Nb12IrIn3 [Pmmm] / r²SCAN / reflectivity for light of wavelength 450 nm: 58 % / reflectivity for light of wavelength 550 nm: 62 % / reflectivity for light of wavelength 633 nm: 65 % / reflectivity for light of wavelength 650 nm: 64 %
Y3Au2In3 [P-62m, no. 189] / r²SCAN / reflectivity for light of wavelength 450 nm: 48 % / reflectivity for light of wavelength 550 nm: 49 % / reflectivity for light of wavelength 633 nm: 64 % / reflectivity for light of wavelength 650 nm: 65 %
Sr2LaPt9 [R-3m, no. 166] / r²SCAN / reflectivity for light of wavelength 450 nm: 55 % / reflectivity for light of wavelength 550 nm: 59 % / reflectivity for light of wavelength 633 nm: 62 % / reflectivity for light of wavelength 650 nm: 62 %
rock salt erbium phosphide / r²SCAN / reflectivity for light of wavelength 450 nm: 33 % / reflectivity for light of wavelength 550 nm: 35 % / reflectivity for light of wavelength 633 nm: 37 % / reflectivity for light of wavelength 650 nm: 37 %
AgTeF6 [P-31c, no. 163] / r²SCAN / reflectivity for light of wavelength 450 nm: 1 % / reflectivity for light of wavelength 550 nm: 9 % / reflectivity for light of wavelength 633 nm: 33 % / reflectivity for light of wavelength 650 nm: 30 %
Ca2Zn3Ge [Pmc2_1, no. 26] / r²SCAN / reflectivity for light of wavelength 450 nm: 57 % / reflectivity for light of wavelength 550 nm: 57 % / reflectivity for light of wavelength 633 nm: 55 % / reflectivity for light of wavelength 650 nm: 56 %
CaCu6Al5 [Fddd, no. 70] / r²SCAN / reflectivity for light of wavelength 450 nm: 60 % / reflectivity for light of wavelength 550 nm: 63 % / reflectivity for light of wavelength 633 nm: 62 % / reflectivity for light of wavelength 650 nm: 62 %
NaPtPb2 [Cmcm, no. 63] / r²SCAN / reflectivity for light of wavelength 450 nm: 50 % / reflectivity for light of wavelength 550 nm: 51 % / reflectivity for light of wavelength 633 nm: 55 % / reflectivity for light of wavelength 650 nm: 56 %